Simulation summary

Task: estimate the PBEsol result for rutile TiO2 ((101) film at +3% biaxial strain, space group P1, the ideal rutile cell's axes) (remark: the same calculation in r2SCAN+rVV10 missed its lab check; r2SCAN+rVV10 missed a lab check of how strain shifts anatase's soft mode; undoped rutile TiO2 comes out much too soft).
Answer: soft-mode frequency (E ∥ a) 96 cm^-1, frequency of the soft mode polarized along b 87 cm^-1, c-axis soft-mode frequency 96 cm^-1, fraction of the a-axis ionic permittivity due to the soft mode 0.56, soft-mode fraction of the ionic dielectric tensor component ε_ion,bb 0.14 and c-axis soft-mode contribution normalized to the c-axis ionic dielectric constant 0.56

Q: What does ωB97X-D3(BJ) give for gaseous WO2(OH)2 (name: dihydroxodioxotungsten)?
A: The Hirshfeld charge of the tungsten atom is 0.91 e, the Hirshfeld charge of each terminal oxygen attached directly to the central tungsten is -0.35 e and the sum of the O and H Hirshfeld charges in each hydroxo ligand is -0.10 e.

Q: What does PBE0-D3(BJ)/SMD//B3LYP-D4 with no outer waters and a literature proton hydration energy give for the acid ionization reaction C3H6NO2S⁻(aq) ⇌ H⁺(aq) + C3H5NO2S²⁻(aq) (ligand, in any protonation state: L-cysteinate) (remark: the same calculation in ωB97M-V/SMD missed its lab check; the method's mean absolute error on like measurements is 3.8 log units)?
A: The acid dissociation constant (pKa) at 25 °C is 20.5.

Q: What does scalar-relativistic r2SCAN give for an isolated neutral Al–Cd atom pair (lowest electronic state found, spin-unrestricted)?
A: The ⟨S²⟩ at 1.8 Å is 0.76, the ⟨S²⟩ at 2 Å is 0.76, the ⟨S²⟩ at 2.2 Å is 0.76, the ⟨S²⟩ at 2.4 Å is 0.76 and the ⟨S²⟩ at 2.6 Å is 0.76.